According to PBEsol, orthorhombic Hf4InAl (Cmmm, no. 65) (on the lattice of Hf4InSn) has a DOS near EF (about ±0.2 eV) of 0.856 states/eV per atom. According to PBEsol, Sr2MnGa2O6 (R-3m) (at 5 GPa) has a computed bandgap of 0.0 eV.